Calculated properties

* Ta5Mn4Ni [P4/mmm]: PET-OMat-S (machine-learned potential) (remark: without LO-TO splitting) maximum zone-center phonon frequency (no LO-TO splitting) 285 1/cm
* Rh₆CrY [P4/mmm, No. 123]: DFT-LDA (remark: without LO-TO splitting) maximum zone-center phonon frequency (no LO-TO splitting) 257 1/cm
* V₂SiGe [Pmc2₁, No. 26]: PET-OMat-S (machine-learned potential) (remark: without LO-TO splitting) maximum zone-center phonon frequency (no LO-TO splitting) 382 1/cm
* Mg2TlAl2 [P2/m]: HSE (remark: without LO-TO splitting) maximum zone-center phonon frequency (no LO-TO splitting) 348 1/cm
* C₆H₆N₂O₂Te [P-1, No. 2]: PET-OMat-S+D3(BJ) (machine-learned potential) (remark: without LO-TO splitting) maximum zone-center phonon frequency (no LO-TO splitting) 3326 1/cm
* Bi₂Zn₄O [I4/mmm, No. 139]: MACE-MPA-0 (machine-learned potential) (remark: without LO-TO splitting) maximum zone-center phonon frequency (no LO-TO splitting) 382 1/cm
* ScGaMgO4 [R3m]: MACE-MPA-0 (machine-learned potential) (remark: without LO-TO splitting) maximum zone-center phonon frequency (no LO-TO splitting) 618 1/cm
* SnCd₂PbTe₄ [Pmmm, No. 47]: SevenNet-l3i5 (machine-learned potential) (remark: without LO-TO splitting) maximum zone-center phonon frequency (no LO-TO splitting) 112 1/cm
* carbon ditelluride [Pbcn, No. 60], at 1 GPa: r2SCAN+D3(BJ) (remark: without LO-TO splitting) maximum zone-center phonon frequency (no LO-TO splitting) 1128 1/cm
* AlIr₄Nb [F-43m, No. 216]: PET-OMat-S (machine-learned potential) (remark: without LO-TO splitting) maximum zone-center phonon frequency (no LO-TO splitting) 289 1/cm
* YAu4Ag2 [I4/mmm]: PET-MAD-S 1.6 (machine-learned potential) (remark: without LO-TO splitting) maximum zone-center phonon frequency (no LO-TO splitting) 216 1/cm
* PtSr₂O₄ [Cmmm, No. 65]: GGA-PBEsol (remark: without LO-TO splitting) maximum zone-center phonon frequency (no LO-TO splitting) 525 1/cm